Computed values

| formula | space group | theory | remark | result |
|---|---|---|---|---|
| cadmium zinc oxide (CdZn5O6) | Amm2 | PBEsol+D3(BJ) | doubtful: it includes the strain energy of another functional's geometry | formation enthalpy -1.1 eV/atom |
| VNb2N3 | P-3m1 | DFT (PBE) | - | crystallographic density D_x 7.617 g/cc; average nearest-neighbor distance 2.148 Å; unit-cell parameter a 3.059 Å; c 15.00 Å; average distance from the V site to its 6 nearest neighbors 2.102 Å |
| niobium molybdenum oxide (Nb3MoO6) | R3 | SCAN | - | computed band gap 0.0 eV |
| hafnium zirconium titanium oxide (HfZr2TiO8) | Pmm2 | DFT (PBE) | - | formation enthalpy -3.2 eV/atom |